Zn$_2$Mg$_5$O$_7$ in C2/m, #12, (1 0 0) facet, slab thickness = 9.4 Å by DFT (PBE) → CBM depth below vacuum 2.57 eV
gray tin (elemental tin), (1 1 0) facet, 11.8 Å thick hydrogen-passivated film by DFT (PBE) → CBM depth below vacuum 4.46 eV
CuLiHBr in R3m, #160, (11-20) facet, slab thickness = 7.5 Å by DFT (PBEsol) → CBM depth below vacuum 2.79 eV
Bi2OS2 in P4/nmm, sheet, 2 layers by HSE06@PBE → CBM depth below vacuum 4.17 eV
In2AlAs2Sb in Imm2, (010) surface, 4.3 Å film by DFT-LDA → CBM depth below vacuum 4.03 eV
In$_{3}$AlGaAs$_{5}$ in Cm, No. 8, (010) surface plane, 4.2 Å film by DFT (PBE) → CBM depth below vacuum 3.59 eV
zinc-blende aluminium phosphide in F-43m, #216, (1 1 0) facet, slab thickness = 9.7 Å by HSE06 hybrid DFT → CBM depth below vacuum 4.57 eV
Al$_2$GaIn$_2$As$_5$ in R3m, #160, (11-20) facet, slab thickness = 6.2 Å by vdW-DF-cx → CBM depth below vacuum 4.61 eV
InCuPI in R3m, #160, (11-20) facet, slab thickness = 18.6 Å by HSE06+D4 → CBM depth below vacuum 3.68 eV
AlInSb$_2$ in P3m1, #156, (11-20) facet, slab thickness = 6.8 Å by DFT-LDA → CBM depth below vacuum 4.61 eV
wurtzite aluminium arsenide, (11-20) facet, slab thickness = 4.0 Å by DFT (PBE) → CBM depth below vacuum 3.68 eV; vs experiment: AlAs (F-43m): electron affinity = 3.5 eV (300 K)
Ga$_2$InSe$_2$S in Cm, #8, sheet, 2-layer slab by r²SCAN+rVV10 (remark: doubtful) → CBM depth below vacuum 4.02 eV
Hf$_3$SeS$_5$ in P31m, #157, sheet, 2-layer slab by HSE06 hybrid DFT → CBM depth below vacuum 4.91 eV
4H-lead diiodide in P6$_3$mc, #186, sheet, 3-layer slab by r²SCAN+D3(BJ) → CBM depth below vacuum 3.73 eV
TiZnSb$_2$ in R3m, #160, sheet, 1 layer thick by optB88-vdW (remark: doubtful) → CBM depth below vacuum 4.37 eV
rhombohedral bismuth iodide, sheet, 2-layer slab by HSE06 hybrid DFT → CBM depth below vacuum 3.82 eV